First-principles data

r2SCAN run on PrIr4B4 (P42/n) (remark: metallic, and in good metals electrons carry most of the heat) finished: bulk over shear modulus = 2.75, longitudinal sound speed = 5.19 km/s, transverse sound speed = 2.57 km/s, mean sound speed = 2.89 km/s, Debye temperature = 365 K, minimum lattice thermal conductivity = 1.0 W/(m K)
r2SCAN+rVV10 run on Sr2SbCl (I41/amd) finished: bulk over shear modulus = 1.55, longitudinal sound speed = 3.73 km/s, transverse sound speed = 2.20 km/s, mean sound speed = 2.44 km/s, Debye temperature = 224 K, minimum lattice thermal conductivity = 0.43 W/(m K)
r2SCAN run on beta-Zn2BaAs2 finished: bulk over shear modulus = 1.98, longitudinal sound speed = 3.90 km/s, transverse sound speed = 2.14 km/s, mean sound speed = 2.39 km/s, Debye temperature = 250 K, minimum lattice thermal conductivity = 0.56 W/(m K)
r2SCAN run on samarium uranium sulfide Sm2US5 (Pnma) finished: bulk over shear modulus = 1.85, longitudinal sound speed = 4.57 km/s, transverse sound speed = 2.56 km/s, mean sound speed = 2.85 km/s, Debye temperature = 301 K, minimum lattice thermal conductivity = 0.68 W/(m K)
r2SCAN run on EuAu5 intermetallic (P6/mmm) (remark: metallic, and in good metals electrons carry most of the heat) finished: bulk over shear modulus = 3.92, longitudinal sound speed = 3.12 km/s, transverse sound speed = 1.36 km/s, mean sound speed = 1.54 km/s, Debye temperature = 166 K, minimum lattice thermal conductivity = 0.43 W/(m K)
r2SCAN+rVV10 run on Bi2Ba3Te2S4 (R-3m) finished: bulk over shear modulus = 1.78, longitudinal sound speed = 3.36 km/s, transverse sound speed = 1.90 km/s, mean sound speed = 2.12 km/s, Debye temperature = 198 K, minimum lattice thermal conductivity = 0.39 W/(m K)
r2SCAN run on Y2NiGa3 (Cm) (remark: metallic, and in good metals electrons carry most of the heat) finished: bulk over shear modulus = 1.60, longitudinal sound speed = 5.01 km/s, transverse sound speed = 2.92 km/s, mean sound speed = 3.24 km/s, Debye temperature = 361 K, minimum lattice thermal conductivity = 0.85 W/(m K)
r2SCAN run on Ca2YBiO6 (R3) finished: bulk over shear modulus = 2.06, longitudinal sound speed = 6.19 km/s, transverse sound speed = 3.36 km/s, mean sound speed = 3.75 km/s, Debye temperature = 461 K, minimum lattice thermal conductivity = 1.2 W/(m K)